First-principles data

InCl2Br (C2/m, No. 12) by HSE06+D3 → atomic volume 29.2 Å³ per atom
In4AlP5 (I-4, No. 82) by DFT-LDA → atomic volume 23.7 Å³ per atom
NaBrCl2 (R-3m) by DFT-LDA → atomic volume 23.8 Å³ per atom
BaRh2GeP (I4mm) by r2SCAN+rVV10 → atomic volume 20.6 Å³ per atom
TiCu2Ge (P4/mmm) by vdW-DF-cx → atomic volume 13.4 Å³ per atom
Ce2N2Se (P-3m1, No. 164), ε_biax = -2% in the (0001) plane by hybrid DFT (HSE06) → atomic volume 17.8 Å³ per atom
In3Y2SbTe6 (Cm, No. 8) by DFT (PBEsol) → atomic volume 32.4 Å³ per atom
Pb4CdSTe4 (R-3m, No. 166) by CAM-B3LYP → atomic volume 32.4 Å³ per atom